Calculated properties

[r2SCAN+rVV10] Cs10Ag5MnTa4Te20 in Fdd2: ρ = 5.38 g cm⁻³, ΔE vs. competing phases = 44 meV/atom, cohesive energy (E_coh) = 3.52 eV atom⁻¹, DOS at the Fermi level = 0.00 per eV per atom
[r2SCAN+rVV10] Mg4MnO4N in I4/mmm: ρ = 4.14 g cm⁻³, ΔE vs. competing phases = 51 meV/atom, cohesive energy (E_coh) = 5.20 eV atom⁻¹, DOS at the Fermi level = 0.11 per eV per atom
[r2SCAN] D019 WCo3 in P63/mmc: ρ = 13.02 g cm⁻³, cohesive energy (E_coh) = 5.45 eV atom⁻¹, DOS at the Fermi level = 0.673 per eV per atom
[r2SCAN] NbCoGe (niobium cobalt germanide) in Pnma, no spin: ρ = 8.92 g cm⁻³, cohesive energy (E_coh) = 5.43 eV atom⁻¹, DOS at the Fermi level = 0.27 per eV per atom